Q: What does PBEsol on HSE06 geometries give for a silver substitutional on silicon in zinc-blende silicon carbide (3C polytype, charge -1, spin 1, about C3v symmetry, nucleus: Si with 4 C at 1.81 to 1.90 Å, 3.8 Å from the atom with the most spin, mean of 3 alike) (remark: the isotropic part lacks core polarization)?
A: The isotropic hyperfine constant a(²⁹Si) is -3.02 MHz and the anisotropic ²⁹Si hyperfine constant b (A∥ = a + 2b) is -0.41 MHz.

Task: estimate the HSE06 hybrid DFT result for the complex formed by a gold substitutional and the chromium interstitial in silicon (charge +1, spin 1, about C3v symmetry, nucleus: Si with 4 Si at 2.36 Å, 6.1 Å from the atom with the most spin, mean of 6 alike) (remark: may be spin-contaminated; the isotropic part lacks core polarization).
Answer: isotropic hyperfine constant a(²⁹Si) 7.98 MHz and anisotropic ²⁹Si hyperfine constant b (A∥ = a + 2b) 1.74 MHz

Q: What does PBEsol on HSE06 geometries give for the complex formed by a magnesium substitutional on silicon and a silicon antisite on the nitrogen site in β-silicon nitride (charge -2, spin 1/2, on the N site with 3 Si at a mean 1.74 Å, about Cs symmetry, nucleus: Si with 3 N at 1.76 to 1.78 Å and 1 Si at 2.21 Å, 2.21 Å from the atom with the most spin, mean of 2 alike) (remark: the isotropic part lacks core polarization)?
A: The isotropic hyperfine constant a(²⁹Si) is 19.9 MHz and the anisotropic ²⁹Si hyperfine constant b (A∥ = a + 2b) is -2.40 MHz.